Computed values

When Nb3AsP2 (Cm, #8) (Cm ordering, 50% unlike pairs) is calculated with PBE+D2 (remark: doubtful: it includes the strain energy of another functional's geometry), the total energy with respect to the Cm configuration with 42% unlike-atom pairs is -0.952 meV/atom.